- cubic Co4SnSb12 [No. 204], point defect Rh_Co, 1 in 8: r2SCAN+rVV10 electronic DOS in a window of about ±0.4 eV centered on the Fermi energy 0.314 states/eV per atom